DFT results

## unsupported 8-cation-layer (011) slab cleaved from ferroelectric o-Hf0.5Zr0.5O2 (Pca21), spontaneous polarization along c, Hf and Zr on alternating atomic planes, 2:1 F-for-O exchange, 3 O replaced per 37 Å² of each surface
r²SCAN+rVV10 results
remark: not checked against measurements; includes the effect of the field from its faces' net charge; the bare film is only metastable
energy change from the bare film (per O replaced by 2 F, taking up HF and giving off H2O, negative if favorable): -2.175 eV

## a free-standing (011) film of 8 cation layers cut from polar orthorhombic (Pca21) ZrO2, polar axis c, with 3 NH3 taken up on each face per 38 Å² cell
r²SCAN on r²SCAN+rVV10 geometries results
remark: not checked against measurements; includes the effect of the field from its faces' net charge; the bare film is only metastable; it may have no barrier to the lower form; only metastable
energy change from the bare film (per NH3 taken up, negative if favorable): -0.931 eV

## a free-standing (001) film of 6 cation layers cut from tetragonal (P42/nmc) HfO2, indexed on a 3.6 × 3.6 × 5.2 Å cell, with 2 × (O replaced by NH) on each face per 25 Å² cell
one-shot HSE06 on r²SCAN+rVV10 orbitals and geometries results
remark: not checked against measurements; the bare film is only metastable; it may have no barrier to the lower form; only metastable
energy change from the bare film (per O replaced by NH, taking up NH3 and giving off H2O, negative if favorable): 1.063 eV